First-principles data

GaTa2C (R3m) by PET-MAD-S 1.6 (machine-learned potential) => atomic volume 14 A^3/atom
MnCoFe2Al8 (P4/mmm), 1 + 1 superlattice by PET-OMat-S (machine-learned potential) => atomic volume 13 A^3/atom